Computed values

compound, space group, system, theory, remark, result
α-ZnSO4, -, "C_O defect, 8d site (0.12, 0.07, 0.33), growth conditions most favorable to the defect", r²SCAN with HSE06 band edges, "By its imaginary polar vibration the perfect crystal would distort at 0 K, and these numbers are for the undistorted form", formation energy with the Fermi level at midgap 4.83 eV
Zn3TeS2, Cc, "V_S defect, on the 4a site, fractional coordinates 0.4, 0.26, 0.64", DD-RSH-CAM, further charges may be stable, ε(2+/0) − E_v 1.36 eV; E_c − ε(2+/0) 1.73 eV; ε(0/2−) − E_v 2.46 eV; E_c − ε(0/2−) 0.63 eV
Th6Mn23-type Zr6Fe23, -, "(111) surface plane, terminated by Fe over 3 Fe", r2SCAN, -, work function φ 3.82 eV
Mg0.75Mn0.25Te, P63mc, random alloy, r²SCAN+rVV10, -, volume per atom 32.9 Å3/atom
CuTaS3, P21/m, -, r²SCAN+rVV10, -, NN Cu–S separation 2.23 Å; NN Ta–S separation 2.26 Å
BaLa2Ta2N6, I4/mmm, "(101) surface, ending in half a plane of Ba over N", r2SCAN, -, surface formation energy 1.13 J m⁻²
BaCo3O6, C2/m, "(001) surface plane, terminated by a half layer of Ba over 3 O, from the bulk band edges", r²SCAN+U, -, ionization energy 2.16 eV
As2Te0.333Se2.667, C2/m, random mixed crystal, r²SCAN+rVV10, -, volume per atom 24.9 Å3/atom